Calculated properties

EV93 run on CsKZnSn in Amm2, neutral Cs vacancy, 32-atom cell finished: cell spin magnetic moment = 1.002 μB, maximum atom-resolved spin moment = 0.095 μB